Q: What does DFT-r2SCAN give for RuTa₃ (P4/mmm, #123)?
A: The electron-phonon resistivity at 300 K is 8.1 μΩ-cm.

Task: estimate the DFT-PBEsol result for MoNbN (P4/nmm, #129).
Answer: electron-phonon resistivity at 300 K 12.8 μΩ-cm

Q: What does DFT-r2SCAN give for BaCu2P4 (I4/mmm)?
A: The electron-phonon resistivity at 300 K is 78.3 μΩ-cm.

Task: estimate the DFT-r2SCAN result for Pd₂B (C2/m, #12).
Answer: electron-phonon resistivity at 300 K 15.0 μΩ-cm

Task: estimate the DFT-PBEsol result for Rh₂IrMg₆ (P-3m1, #164).
Answer: electron-phonon resistivity at 300 K 10.4 μΩ-cm

Task: estimate the DFT-r2SCAN result for Nb₂BSb (P6₃/mmc, #194).
Answer: electron-phonon resistivity at 300 K 27.4 μΩ-cm

Q: What does DFT-r2SCAN give for L12 AuPd₃?
A: The electron-phonon resistivity at 300 K is 6.7 μΩ-cm.

Q: What does DFT-r2SCAN give for Al₄Ir₂Rh (R-3m, #166) (at the lattice parameters of RhCo₂Al₄)?
A: The electron-phonon resistivity at 300 K is 10.2 μΩ-cm.

Q: What does DFT-PBEsol give for Ru₃Hf₂Zr (P4/mmm, #123) (at the lattice parameters of ZrTi₂Ru₃)?
A: The electron-phonon resistivity at 300 K is 4.7 μΩ-cm.

Task: estimate the DFT-r2SCAN result for Nb₂WV₂ (R-3m, #166).
Answer: electron-phonon resistivity at 300 K 27.9 μΩ-cm

Q: What does DFT-PBEsol give for MAX-phase GaV₂N?
A: The electron-phonon resistivity at 300 K is 26.7 μΩ-cm.

Q: What does DFT-PBEsol give for LuY4 (I4/m)?
A: The electron-phonon resistivity at 300 K is 40.8 μΩ-cm.

Q: What does DFT-PBEsol give for InPd₃ (P6₃/mmc, #194)?
A: The electron-phonon resistivity at 300 K is 20.8 μΩ-cm.

Q: What does DFT-PBEsol give for Ga₅IrHf (P4/mmm, #123)?
A: The electron-phonon resistivity at 300 K is 28.9 μΩ-cm.

Q: What does DFT-r2SCAN give for CaBa₃ (Fm-3m, #225) (remark: doubtful)?
A: The electron-phonon resistivity at 300 K is 112.1 μΩ-cm.

Task: estimate the DFT-PBEsol result for Pd (Fm-3m, #225) (+0.75% (111) biaxial strain).
Answer: electron-phonon resistivity at 300 K 8.2 μΩ-cm
When unstrained Pd (Fm-3m) is measured, the resistivity is 10.8 μΩ cm (bulk value).

Q: What does DFT-PBEsol give for Nb3TiCN2 (Imm2)?
A: The electron-phonon resistivity at 300 K is 48.9 μΩ-cm.

Q: What does DFT-PBEsol give for AgCu2In (Ama2)?
A: The electron-phonon resistivity at 300 K is 6.4 μΩ-cm.

Q: What does DFT-PBEsol give for ZnGaIrCa (R3m, #160)?
A: The electron-phonon resistivity at 300 K is 30.6 μΩ-cm.

Task: estimate the DFT-r2SCAN result for Hf3ZrRh2 (P4/mmm).
Answer: electron-phonon resistivity at 300 K 35.5 μΩ-cm

Q: What does DFT-r2SCAN give for GaNiTa (I4mm, #107)?
A: The electron-phonon resistivity at 300 K is 15.6 μΩ-cm.

Task: estimate the DFT-r2SCAN result for GaZn₂InSr (Imm2, #44).
Answer: electron-phonon resistivity at 300 K 15.1 μΩ-cm

Task: estimate the DFT-r2SCAN result for TaVCN (P-6m2, #187).
Answer: electron-phonon resistivity at 300 K 22.8 μΩ-cm

Task: estimate the DFT-r2SCAN result for Ti₂Nb₂TaN₅ (P3m1, #156).
Answer: electron-phonon resistivity at 300 K 64.9 μΩ-cm

Task: estimate the DFT-PBEsol result for Y2SnSe (R-3m).
Answer: electron-phonon resistivity at 300 K 51.8 μΩ-cm

Task: estimate the DFT-r2SCAN result for Ta3Al5 (Cmmm).
Answer: electron-phonon resistivity at 300 K 21.1 μΩ-cm

Q: What does DFT-PBEsol give for HfTaTi2N2 (Pm)?
A: The electron-phonon resistivity at 300 K is 38.7 μΩ-cm.

Q: What does DFT-r2SCAN give for Nb₃Zr₃C₄ (C2, #5)?
A: The electron-phonon resistivity at 300 K is 98.2 μΩ-cm.

Q: What does DFT-PBEsol give for LaCu4Ga (Cmmm)?
A: The electron-phonon resistivity at 300 K is 19.7 μΩ-cm.

Task: estimate the DFT-r2SCAN result for InTiSb (P4/nmm, #129).
Answer: electron-phonon resistivity at 300 K 53.0 μΩ-cm

Task: estimate the DFT-r2SCAN result for Pd5CdP (P4/mmm) (on the lattice of Pd5GaP).
Answer: electron-phonon resistivity at 300 K 9.4 μΩ-cm

Task: estimate the DFT-r2SCAN result for AgCd₅ (P-6m2, #187).
Answer: electron-phonon resistivity at 300 K 7.0 μΩ-cm